First-principles data

[r²SCAN] Aurivillius-phase SrBi2Ta2O9 (Cmc21), Ga on Ta's site (remark: this charge state isn't settled): shortest Ga–O bond length, q = +2 = 1.87 Å, off-center displacement of Ga (charge state +2) = 0.34 Å, shortest Ga–O bond length, q = +1 = 1.86 Å, off-center displacement of Ga (charge state +1) = 0.38 Å
[HSE06] cubic Sc₂O₃ (Ia3̄), Ga substituting for Sc, substitutional site 8a, coordination number 6 with O ligands, mean bond length at the site 2.12 Å: shortest Ga–O bond length, q = 0 = 2.04 Å, off-center displacement of Ga (charge state 0) = 0.00 Å, shortest Ga–O bond length, q = -2 = 2.37 Å, off-center displacement of Ga (charge state -2) = 0.26 Å